MnCoS2 (manganese cobalt sulfide) (space group P-4m2), nanosheet, number of layers: 2
functional: rev-vdW-DF2
N(E) within ~0.2 eV of E_F: 0.692 states/eV per atom

Sc2InN (scandium indium nitride) (space group Cmcm), (0 0 1) surface plane, d_slab = 9.0 Å
functional: PBEsol
N(E) within ~0.2 eV of E_F: 0.557 states/eV per atom

Pd5Au2Sb (palladium gold antimonide) (space group I4/mmm), (1 0 0) surface plane, d_slab = 10.2 Å
functional: PBEsol
N(E) within ~0.2 eV of E_F: 0.580 states/eV per atom

TaPt5 intermetallic (space group Cmmm)
functional: r2SCAN-L
N(E) within ~0.2 eV of E_F: 0.724 states/eV per atom

BaPd2SnSb (barium palladium tin antimonide) (space group P21/m)
functional: r2SCAN+SOC
remark: doubtful
N(E) within ~0.2 eV of E_F: 0.446 states/eV per atom

Co2NiCu2 (space group I4mm), (110) surface, 5.2 Å film
functional: r²SCAN
N(E) within ~0.2 eV of E_F: 0.876 states/eV per atom
spin polarisation in the vicinity of the Fermi level: -67.79 %
maximum local spin moment: 2.028 μ_B

Ti2Ni2Ga (space group P4/mbm), (101) surface, 9.6 Å film
functional: LDA
N(E) within ~0.2 eV of E_F: 0.802 states/eV per atom

V2Ru2Ga intermetallic (space group Cmcm), (0 0 1) surface plane, d_slab = 8.3 Å
functional: MS-PBEl
N(E) within ~0.2 eV of E_F: 0.794 states/eV per atom

AuAsTe (space group C2/m)
functional: vdW-DF3-opt1
N(E) within ~0.2 eV of E_F: 0.271 states/eV per atom

Hf4MnRh3 intermetallic (space group P4/mmm)
functional: PBEsol
N(E) within ~0.2 eV of E_F: 0.734 states/eV per atom
elastic modulus C11: 223.9 GPa
elastic modulus C12: 146.2 GPa
elastic modulus C13: 193.9 GPa
elastic modulus C33: 198.7 GPa
elastic modulus C44: 60.57 GPa

Ta5Nb2 intermetallic (space group I4/mmm), (1 0 1) surface plane, d_slab = 9.7 Å
functional: v2-sregTM
N(E) within ~0.2 eV of E_F: 1.069 states/eV per atom

CoTi2S4 (cobalt titanium sulfide) (space group C2/m), (0 1 0) surface plane, d_slab = 8.3 Å
functional: PBEsol
remark: doubtful
N(E) within ~0.2 eV of E_F: 0.525 states/eV per atom
spin polarisation in the vicinity of the Fermi level: -4.76 %
maximum local spin moment: 0.801 μ_B

VHf3NbC5 (vanadium hafnium niobium carbide), slab model of the (010) surface, around 9 Å in thickness, indices relative to the ordered structure's axes
functional: WC
N(E) within ~0.2 eV of E_F: 0.232 states/eV per atom

Nb2Rh (space group I4/mcm), (100) surface, 9.3 Å film
functional: r²SCAN
N(E) within ~0.2 eV of E_F: 1.089 states/eV per atom

Ta5Mo4 intermetallic (space group I4/mmm), (1 0 0) surface plane, d_slab = 19.3 Å
functional: PBEsol
N(E) within ~0.2 eV of E_F: 0.794 states/eV per atom

(0 0 1) Hf4TiC2N3 surface (space group Immm), d_slab = 7.9 Å
functional: LDA
N(E) within ~0.2 eV of E_F: 0.397 states/eV per atom

Ti2TaFe intermetallic (space group P4/mmm), (1 1 0) surface plane, d_slab = 8.4 Å
functional: BEEF-vdW
N(E) within ~0.2 eV of E_F: 0.977 states/eV per atom

Sc3CoIn2 intermetallic (space group P4/mmm), (1 1 0) surface plane, d_slab = 9.0 Å
functional: r2SCAN+rVV10
N(E) within ~0.2 eV of E_F: 0.628 states/eV per atom
spin polarisation in the vicinity of the Fermi level: -15.69 %
maximum local spin moment: 1.575 μ_B

HfNbNiSi2 (space group C2/m), (010) surface, 5.7 Å film
functional: PBEsol
N(E) within ~0.2 eV of E_F: 0.863 states/eV per atom

(11-20) CrMo2CN2 surface (space group P-6m2), d_slab = 4.2 Å
functional: r2SCAN+rVV10
N(E) within ~0.2 eV of E_F: 0.669 states/eV per atom

ordered Mg0.2Zn0.8Sc (space group P4/mmm)
functional: vdW-DF-cx
N(E) within ~0.2 eV of E_F: 1.002 states/eV per atom

TiAgIn (space group C2/m), (100) surface, 7.1 Å film
functional: PBEsol
N(E) within ~0.2 eV of E_F: 0.777 states/eV per atom
maximum local spin moment: 0.616 μ_B

Ba4Zn2In intermetallic (space group R-3m), (10-11) surface plane, d_slab = 9.8 Å
functional: vdW-DF
N(E) within ~0.2 eV of E_F: 0.827 states/eV per atom

AuIn4Sb (space group R-3m), (11-20) surface, 6.9 Å film
functional: HSE06
N(E) within ~0.2 eV of E_F: 0.383 states/eV per atom